Computed values

N replacing O in the TiN(001)/m-HfO2(010)/TiN(001) stack with 3.7 additional O per square nanometre (within the monoclinic HfO2 layer, d = 4.3 Å from the electrode's outermost plane, interface 1, 3 Hf neighbours, 9.4×10¹³ cm^-2) was studied in r2SCAN (remark: one site in one model; not checked against measurements), where its E^f at EF of the metal electrode, vs. N2 and O2 molecules equals 3.66 eV. an N vacancy plus H close to the interface between Si3N4 and a polar face of GaN (GaN(0001)/a-Si3N4, Ga face, interface 1, distance 1.2 Å into a-Si3N4) was studied in HSE06 (remark: one site in one model; the passivant doesn't stay bonded at the defect; not checked against measurements), where its binding energy of H relative to a free H atom (positive if bound), charge state +2 before and after binding equals 3.90 eV, its binding energy relative to an isolated H atom (positive if bound) with the Fermi level at the valence band maximum of GaN equals 2.74 eV and its binding energy relative to an isolated H atom with the Fermi level at midgap of GaN (positive = bound) equals 2.85 eV. polar orthorhombic (Pca21) Hf0.75Zr0.25O2 with Ge on 6.25% of the cation sites (fully relaxed, one Hf23Zr7Ge2O64 special quasirandom structure (SQS), single-domain, x_1 along the long axis and x_3 along P, with P referenced to fluorite) was studied in PBEsol (remark: not checked against measurements), where its clamped-film piezoelectric coefficient d33,f along c equals -4.37 pm/V. Within r2SCAN+rVV10, a Ge dangling bond (backed by two Ge and one O) near the interface of HfO2 on Ge(001) (0.4 Å into the Ge from interface 2, the lower (001) face of Ge against HfO2, total charge 0, reaction: Ge-H + H′2 → Ge-H′ + HH′) (remark: one path at one site in one model; an end point may not be fully relaxed; more than one step, with one saddle converged; the path dips below its start; not checked against measurements) is found to have an energy barrier from the initial state to the transition state of 0.61 eV. A defect pair of the H interstitial and an Y vacancy in cubic Y2O3 (Ia-3, cubic) (charge -1, spin 1/2, on the Y site with 6 O at a mean 2.28 Å, about C1 symmetry, nucleus: O with 3 Y at 2.29 to 2.39 Å, with the most spin) was studied in PBEsol on HSE06 geometries (remark: this charge is never the stable one), where its isotropic ¹⁷O hyperfine constant A_iso equals -21.0 MHz, its axial component of the ¹⁷O hyperfine tensor, (A∥ − A_iso)/2 equals -88.8 MHz, its ¹⁷O quadrupole coupling constant equals -9.94 MHz and its Voronoi atomic spin population ρ equals 0.622 electrons. A defect pair of a Si dopant on an Al site and a Ge dopant on an Al site in sapphire (Al2O3) (charge -1, spin 1/2, about C3 symmetry, nucleus: Al with 6 O at 1.81 to 1.99 Å, 4.09 Å from the atom with the most spin, mean of 3 alike) was studied in HSE06 (remark: this charge is never the stable one), where its ²⁷Al quadrupolar coupling constant equals -4.77 MHz, its EFG asymmetry (Vxx − Vyy)/Vzz equals 0.56 and its Voronoi atomic spin population ρ equals 0.001 electrons. The band of the Si-O stretch of O bonded to Si and Zr (one mode per cell) at the reacting site before the step Zr-O-H* + HfCl4 → Zr-O-HfCl3* + HCl (earlier: ZrCl4 binds at O-H and loses Cl as HCl, then H2O replaces the grafted group's Cl with OH, releasing HCl (three times)) on α-cristobalite SiO2(101) with 4.9 single silanols per nm² (1.6 nm² cell) was studied in rev-vdW-DF2 (remark: such values missed their lab check in r2SCAN+rVV10), where its vibrational frequency in the harmonic approximation equals 1010 cm-1. Within RPBE at r2SCAN's lattice, a defect pair of a F dopant on a N site and a Be dopant on a Ga site in wurtzite GaN (P63mc, hexagonal) (defect charge +1, Cs point symmetry) is found to have a mean separation of the defect's beryllium atom from 3 neighbouring nitrogen atoms of 1.698 angstrom and a mean separation of the defect's fluorine atom from 3 neighbouring gallium atoms of 2.140 angstrom. Dissolved Fe in HfN (Fm-3m, cubic) (chemical-potential range limited by precipitation of the pure elements or by vacancies forming spontaneously, without other compounds as competing phases) was studied in optB86b-vdW on r2SCAN geometries (remark: the same calculation in r2SCAN missed its lab check), where its equilibrium activation energy Q for diffusion via Hf vacancies in the Hf-rich limit, measured from its lowest-energy site equals 5.06 eV, its equilibrium Ea for N-vacancy-assisted diffusion from the ground-state site, Hf-rich equals 2.66 eV, its equilibrium Ea for Hf-vacancy-assisted diffusion from the ground-state site, N-rich equals 3.07 eV and its equilibrium activation energy Q for diffusion via N vacancies in the N-rich limit, measured from its lowest-energy site equals 7.31 eV. third intermediate, HF(aq) cleavage of Si-O in SiF3-OSiH3 (cluster model of SiO2) (6 further explicit waters, etchant at 1 mol/L, associative path; at this point: adduct) was studied in ωB97M-V/SMD//B3LYP-D4, where its Wiberg bond index (WBI) for the Si-O bond to the departing group equals 0.41, its IAO net charge q(Si) of the central atom equals 1.99 e and its IAO charge on the leaving O equals -0.85 e. Within r2SCAN-D4//ωB97X-D3(BJ), the reactant complex of the gas-phase protolysis Cu(dmap)2 + HCOOH → Cu(HCOO)(dmap) + Hdmap (doublet; Hdmap: 1-dimethylamino-2-propanol, dmap: 1-dimethylamino-2-propoxide) (remark: not checked against measurements) is found to have a ΔH(298 K) relative to separated reactants of -73.1 kJ/mol. Within rev-vdW-DF2, H elimination from cyclo[CH2CH2CH2CH2CH2]* to cyclo[CH2CH2CH2CH2CH]* + H* on HfSi(210) with Si termination (axes b < c < a) is found to have a r(C···H) of the scissile bond in the transition structure of 1.70 angstrom, a TS imaginary mode frequency with a frozen slab (absolute value) of 857 cm-1, a transition-state net Bader charge of the adsorbate of -0.61 e and an E_ZPE(TS) − E_ZPE(IS) of -0.20 eV.